Computed values

According to r2SCAN, C on Si's site next to interstitial C in diamond cubic Si in Fd-3m (charge 0, D2d symmetry, local vibrational mode: the 2nd highest of 3, 2-fold degenerate) (remark: the ground state's spin is unsure) has a harm. freq. of 749 cm-1, a harmonic frequency calculated in the 64-atom host supercell with one k-point of 751 cm-1 and a harmonic frequency with both ¹²C atoms of the defect replaced by ¹³C of 725 cm-1.